Simulation summary

| formula | symmetry | case | method | remark | E_vac − E_F [eV] |
|---|---|---|---|---|---|
| Ir3RhAl4 | I4/mmm | (100) surface, 10.6 Å film | DFT-r2SCAN | - | 5.08 |
| Ta7V6 | No. 166 | (10-11) surface, thickness t = 8.6 Å | HSE12 | - | 4.10 |
| Sc2SiTe | R-3m | (10-10) surface, 3.4 Å film | DFT (LDA) | doubtful | 4.53 |
| Ir4Rh | No. 166 | (10-11) surface, thickness t = 9.3 Å | DFT-PBEsol | - | 5.34 |
| SrLa2Cu6 | - | (10-10)-oriented film, approximately 13 Å in thickness, {11-20}-oriented in the parent hexagonal frame, silver in place of the outermost copper | HISS | - | 3.54 |
| TiV3C2P2 | No. 156 | (11-20) surface, thickness t = 6.1 Å | v2-sregTM | - | 4.49 |
| Sc2Cu2Sn | No. 127 | (100) surface, thickness t = 10.6 Å | DFT-r2SCAN | - | 3.50 |
| Ta4Nb2C5 | C2/m | (110) surface, 4.5 Å film | DFT-HSE06 | - | 3.54 |
| Fe5Pt | No. 166 | (11-20) surface, thickness t = 5.8 Å | DFT-r2SCAN | not the ground state | 4.29 |
| Pt7ZnSi2 | No. 139 | (100) surface, thickness t = 3.9 Å | DFT-HSE06 | - | 5.20 |
| W2ReS6 | No. 8 | 2D slab, 1L | DFT (LDA) | - | 4.11 |
| Zr2MoGe6 | No. 21 | (001) surface, thickness t = 20.6 Å | DFT-r2SCAN | - | 3.51 |
| CoAuCu4Sn6 | C2/m | (100) surface, 12.5 Å film | DFT-r2SCAN | - | 4.54 |
| WMo2ReSe8 | No. 6 | 2D slab, 1L | rVV10 | - | 3.97 |
| Sc2ZrGa2 | - | (101)-oriented film, approximately 12 Å thick, indexed in the ordered unit cell, with Al on the outermost Ga sites | HISS | - | 3.51 |
| Ca2PdAl3 | No. 194 | (10-10) surface, thickness t = 9.7 Å | DFT-HSE06 | - | 3.02 |
| MgYRh | No. 189 | (10-10) surface, thickness t = 18.8 Å | DFT-HSE06 | - | 2.94 |
| GeSi3C3Sn | No. 38 | (010) surface, thickness t = 13.8 Å | optPBE-vdW | - | 5.00 |
| Fe2PdNi6 | - | (001)-oriented film, approximately 7 Å thick, indexed in the ordered unit cell, with Pt on the outermost Ni sites | DFT (LDA) | - | 4.86 |
| Fe5Co3Pt2 | No. 123 | (110) surface, thickness t = 7.7 Å | DFT-PBEsol | - | 5.03 |
| Ti4ZnGeC2 | No. 187 | (11-20) surface, thickness t = 6.1 Å | DFT-r2SCAN | - | 3.40 |
| IrPd8 | No. 139 | (001) surface, thickness t = 7.7 Å | vdW-DF2 | - | 5.59 |
| CrV2MoN4 | No. 156 | (11-20) surface, thickness t = 4.1 Å | DFT-PBEsol | - | 4.13 |
| Nb2VAu2 | No. 139 | (001) surface, thickness t = 22.8 Å | DFT-HSE06 | - | 4.75 |
| WMoIrAg | Pmm2 | (010) surface, 11.2 Å film | v2-sregTM | - | 5.01 |
| Co4Pt4Ni | I4/mmm | (100) surface, 7.9 Å film | PBEsol+SOC | - | 4.95 |
| Hf4SiP | No. 124 | (101) surface, thickness t = 10.1 Å | DFT-HSE06 | - | 3.30 |
| Na2LiCoH6 | - | (110)-oriented film, ~7 Å thick, outermost H replaced by Cl | DFT-r2SCAN | doubtful: the cell's symmetry or starting geometry may have kept it from a lower structure | 3.95 |
| Pd2Ni6N | No. 225 | (111) surface, thickness t = 12.7 Å | DFT-PBEsol | - | 5.28 |
| LaPt2ZnSi | No. 129 | (100) surface, thickness t = 8.4 Å | rev-vdW-DF2 | - | 3.85 |
| Ti2Ge | - | (10-10) film, about 12 Å thick, with W for the outermost Ti | DFT-PBEsol | - | 4.63 |
| Au6AgIn2 | - | (100)-oriented film, ~9 Å thick, outermost In replaced by Cd | DFT-r2SCAN | - | 4.39 |